## IrNbTa2 (Ama2, orthorhombic)
r²SCAN results
N_5d(EF) of Ta in states/(eV·Ta atom): 0.32
N_4d(EF) of Nb in states/(eV·Nb atom): 0.42
N_5d(EF) of Ir in states/(eV·Ir atom): 0.23

## La2Rh4Ge3P (P-4m2)
r²SCAN results
N_5d(EF) of La in states/(eV·La atom): 0.61
N_4f(EF) of La in states/(eV·La atom): 0.063
N_4d(EF) of Rh in states/(eV·Rh atom): 0.38
N_4s(EF) of Ge in states/(eV·Ge atom): 0.031
N_4p(EF) of Ge in states/(eV·Ge atom): 0.38
N_3p(EF) of P in states/(eV·P atom): 0.16

## KCu2F8 (I422)
r²SCAN results
N_3d(EF) of Cu in states/(eV·Cu atom): 1.60
N_2p(EF) of F in states/(eV·F atom): 0.88

## Y3ZnAl3Ge2 (P-62m)
r²SCAN results
N_4d(EF) of Y in states/(eV·Y atom): 0.59
N_3d(EF) of Zn in states/(eV·Zn atom): 0.020
N_3p(EF) of Al in states/(eV·Al atom): 0.18
N_4s(EF) of Ge in states/(eV·Ge atom): 0.008
N_4p(EF) of Ge in states/(eV·Ge atom): 0.22

## Cu2Rh3Sr (P6/mmm, hexagonal)
r²SCAN results
N_4d(EF) of Sr in states/(eV·Sr atom): 0.13
N_4d(EF) of Rh in states/(eV·Rh atom): 0.85
N_3d(EF) of Cu in states/(eV·Cu atom): 0.17

## RhPdZnIn (F-43m)
r²SCAN results
N_4d(EF) of Rh in states/(eV·Rh atom): 0.86
N_4d(EF) of Pd in states/(eV·Pd atom): 0.38
N_3d(EF) of Zn in states/(eV·Zn atom): 0.008
N_5s(EF) of In in states/(eV·In atom): 0.043
N_5p(EF) of In in states/(eV·In atom): 0.51

## Pt4Rh3 (Immm, orthorhombic)
r²SCAN results
N_4d(EF) of Rh in states/(eV·Rh atom): 1.87
N_5d(EF) of Pt in states/(eV·Pt atom): 1.19

## GaPt2LaSi (P4/nmm, tetragonal)
r²SCAN results
N_5d(EF) of La in states/(eV·La atom): 0.71
N_4f(EF) of La in states/(eV·La atom): 0.075
N_5d(EF) of Pt in states/(eV·Pt atom): 0.33
N_4s(EF) of Ga in states/(eV·Ga atom): 0.025
N_4p(EF) of Ga in states/(eV·Ga atom): 0.46
N_3p(EF) of Si in states/(eV·Si atom): 0.45

## Ti5Co6Al (Immm)
r²SCAN results
N_3d(EF) of Ti in states/(eV·Ti atom): 0.61
N_3d(EF) of Co in states/(eV·Co atom): 0.17
N_3p(EF) of Al in states/(eV·Al atom): 0.22

## ZnCu2Pd5Y2 (P4/mbm, tetragonal)
r²SCAN results
N_4d(EF) of Y in states/(eV·Y atom): 0.54
N_4d(EF) of Pd in states/(eV·Pd atom): 0.13
N_3d(EF) of Cu in states/(eV·Cu atom): 0.067
N_3d(EF) of Zn in states/(eV·Zn atom): 0.004

## Cu4TeSe3 (Pmn21)
r²SCAN results
N_3d(EF) of Cu in states/(eV·Cu atom): 0.46
N_5s(EF) of Te in states/(eV·Te atom): 0.012
N_5p(EF) of Te in states/(eV·Te atom): 1.14
N_4p(EF) of Se in states/(eV·Se atom): 0.79

## AlRhCe (Pnma, orthorhombic)
r²SCAN results
N_5d(EF) of Ce in states/(eV·Ce atom): 0.61
N_4f(EF) of Ce in states/(eV·Ce atom): 1.85
N_4d(EF) of Rh in states/(eV·Rh atom): 0.28
N_3p(EF) of Al in states/(eV·Al atom): 0.41

## MgIn12Sn3 (P4/mmm)
r²SCAN results
N_5s(EF) of In in states/(eV·In atom): 0.13
N_5p(EF) of In in states/(eV·In atom): 0.29
N_5s(EF) of Sn in states/(eV·Sn atom): 0.088
N_5p(EF) of Sn in states/(eV·Sn atom): 0.43

## IrY3Ba (P2_1/m, monoclinic)
r²SCAN results
N_5d(EF) of Ba in states/(eV·Ba atom): 0.90
N_4d(EF) of Y in states/(eV·Y atom): 0.79
N_5d(EF) of Ir in states/(eV·Ir atom): 0.16

## Ba7SbSe5 (Cmcm, orthorhombic)
r2SCAN+rVV10 results
N_5d(EF) of Ba in states/(eV·Ba atom): 0.18
N_5s(EF) of Sb in states/(eV·Sb atom): 0.005
N_5p(EF) of Sb in states/(eV·Sb atom): 0.054
N_4p(EF) of Se in states/(eV·Se atom): 0.012

## MgRh2Ga5 (Immm)
r²SCAN results
N_4d(EF) of Rh in states/(eV·Rh atom): 0.48
N_4s(EF) of Ga in states/(eV·Ga atom): 0.067
N_4p(EF) of Ga in states/(eV·Ga atom): 0.21